DD-r2SCANH gives Be2ZnHg5S8 in C2 a computed smallest valence-to-conduction band gap at the same k-point of 1.707 eV. HSE06 gives vacancy-ordered double perovskite Rb2SeBr6 in No. 225 (ε_[111] = -1.2%, uniaxial) a computed smallest valence-to-conduction band gap at the same k-point of 2.869 eV, a hole effective mass (harmonic mean over directions) of 1.827 m_0, a strain energy per atom of 0.320 meV per atom and a uniaxial stress σ (positive in tension) of -0.236 GPa. DD-RSH-CAM predicts that CdTe in P42/mnm (+3.38% shear strain between [001] and [110]) has a computed smallest valence-to-conduction band gap at the same k-point of 1.663 eV. In experiments on unstrained CdTe (F-43m), the band gap is 1.45 eV (bulk). HSE06 predicts that CuLuTe2 in No. 166 has a computed smallest valence-to-conduction band gap at the same k-point of 2.160 eV and a hole effective mass (harmonic mean over directions) of 0.236 m_0. MS0 gives C5H12N2S in No. 14 (at 1 gigapascals) a computed smallest valence-to-conduction band gap at the same k-point of 4.507 eV. PBEsol0 gives AgIn4I5 in No. 166 a computed smallest valence-to-conduction band gap at the same k-point of 2.094 eV, a Voigt–Reuss–Hill shear modulus of 4.86 GPa, a Young's modulus E in the Hill approximation of 13.53 GPa, an elastic stiffness coefficient c11 of 24.08 GPa, an elastic stiffness coefficient c12 of 18.64 GPa and an elastic stiffness coefficient c13 of 18.84 GPa. LDA gives Bi2YS4Cl in No. 12 a computed smallest valence-to-conduction band gap at the same k-point of 1.804 eV. HISS+SOC predicts that MgPb4S3Se2 in No. 139 has a computed smallest valence-to-conduction band gap at the same k-point of 0.996 eV. TASK gives Cd2Zn4SSe5 in No. 8 a computed smallest valence-to-conduction band gap at the same k-point of 2.459 eV. rVV10 predicts that C10H8BrN3O2 in No. 11 has a computed smallest valence-to-conduction band gap at the same k-point of 2.191 eV. GW (G₀W₀@HSE06) gives C6H14N4O4S2 in No. 2 a computed smallest valence-to-conduction band gap at the same k-point of 6.154 eV. rVV10 gives C6H4ClN3 in No. 2 a computed smallest valence-to-conduction band gap at the same k-point of 2.693 eV.